Computed values

crystal & case & theory & remark & IR band intensity per simulation cell (electric field along the surface normal) [km/mol] \\
\hline
clean 2×1-reconstructed Si(001) surface & band of the bend of SiH bonded to C and two Si (mixed with the skeletal bend at C bonded to four Si; C-Si stretch of SiH bonded to C and two Cl; the higher in wavenumber of 2 such; one mode per cell) at the reacting site after the step SiH2Cl2(g) → SiHCl2* + H* (at the two atoms of one dimer (bare Si and bare C)), supercell cross-section 2.4 nm² & r²SCAN+rVV10 & not checked against measurements; this method's intensities are noisy on Si and Ge, and weak ones by twofold or more; the product may have lower forms & 3.4 \\
a-SiO$_{2}$ surface at a coverage of 4.1 OH/nm² & band of the symmetric N-C stretch of CH3 bonded to N (mixed with the rock of CH3 bonded to N; one mode per cell) at the reacting site before the step O-H* + O-SiMe2(NMe2)* → (O)2SiMe2* + HNMe2 (earlier: SiMe2(NMe2)2 binds at O-H and loses NMe2 as HNMe2), supercell cross-section 1.5 nm² & r²SCAN+rVV10 & not checked against measurements; one small patch, and a learned potential made the glass & 0.0 \\